Simulation summary

formula & space group & functional & result \\
\hline
Ca2Ag3Ga4Sn & P-4m2 & r2SCAN & tin 5s occupation number per atom 1.3; occupied Sn 5s band center relative to the Fermi level -7.91 eV; tin 5p occupation number per atom 2.9; occupied Sn 5p band center relative to the Fermi level -3.67 eV \\
Rb4PbPa3O12 & Im-3m & r2SCAN & minimum protactinium–oxygen bond distance d$_{min}$ 2.13 Å; minimum lead–oxygen bond distance d$_{min}$ 2.22 Å; minimum rubidium–oxygen bond distance d$_{min}$ 3.08 Å \\
monoclinic Sr$_3$Pd$_2$Zn$_4$ & C2/m & r2SCAN & incompressibility 47 GPa \\
trigonal PuMg$_2$As$_2$ & P$\bar{3}$m1 & r2SCAN & magnetic polarization J 0.60 T; spin polarization at E$_F$ 94 % \\
monoclinic C$_{10}$H$_4$Ba$_2$O$_9$ & C2/c & r²SCAN+rVV10 & effective mass m$_n$* for electrons 6° away from [101] 0.88 mₑ; effective mass m$_n$* for electrons 3° away from [10$\bar{1}$] 12 mₑ; conduction-band effective mass along b 24 mₑ \\
monoclinic Ta$_2$Se$_3$ & P2$_1$/m & r2SCAN & tantalum 5d occupation number per atom 4.0; occupied Ta 5d band center relative to the Fermi level -3.06 eV; selenium 4p occupation number per atom 4.4; occupied Se 4p band center relative to the Fermi level -4.23 eV \\
tetragonal HfZr$_2$Zn$_3$ & P4/mmm & r2SCAN & ΔE$_f$ -0.3 eV per atom \\
tetragonal Pt$_9$ZnAl$_2$ & P4/mmm & r2SCAN & avg. Bader charge (Pt) -0.57 e; avg. Bader charge (Zn) 0.79 e; avg. Bader charge (Al) 2.19 e \\
hexagonal Sc$_2$Co$_{12}$Si$_7$ & P$\bar{6}$ & r2SCAN & avg. Bader vol. (Sc) 10.3 Å3; avg. Bader vol. (Co) 12.2 Å3; avg. Bader vol. (Si) 11.7 Å3 \\
triclinic CdBiSb & P1 & r²SCAN+rVV10 & incompressibility 57 GPa \\
Nb6Ru5Pt & C2/m & r2SCAN & absorptive part of the interband relative permittivity at 0.5 eV 91; absorptive part of the interband relative permittivity at 0.75 eV 48; absorptive part of the interband relative permittivity at 1 eV 42; absorptive part of the interband relative permittivity at 1.25 eV 41; absorptive part of the interband relative permittivity at 1.5 eV 40; absorptive part of the interband relative permittivity at 2 eV 39 \\
Cs4PtH6 & Im-3m & HSE06 & calculated bandgap 0.0 eV \\